Calculated properties

ZrNbW4 in F-43m, #216 by LDA -> density of states within about 0.4 eV of the Fermi energy 0.641 states/eV per atom
HfTiGe in P4/nmm, neutral O interstitial, 24-atom cell by HSE06 -> density of states within about 0.4 eV of the Fermi energy 0.495 states/eV per atom